Calculated properties

## Cu2ClBr [Pmc21], (010) surface, 6.6 Å film
PBEsol results
ionization potential (IP): 5.06 eV

## SnP (tin monophosphide) [P3̄m1, No. 164], (112̄0) surface, t_film = 4.2 Å
PBE results
mean nearest-neighbour (NN) spacing: 2.377 angstrom
slab thickness between the outermost nuclei: 2.523 angstrom
min. internuclear distance: 2.167 angstrom